YThCoC$_2$ (I4mm, No. 107) by r²SCAN → net magnetic moment μ 0.00 Bohr magnetons per atom
ZnCo$_2$MnO$_4$ (Pm, No. 6) by r2SCAN+U → net magnetic moment μ 0.12 Bohr magnetons per atom
CaFeScO4 (Pnma) by r2SCAN+U → net magnetic moment μ 0.00 Bohr magnetons per atom
Ti$_9$Mo$_3$Al$_4$ (Pmm2, No. 25) by r²SCAN → net magnetic moment μ 0.00 Bohr magnetons per atom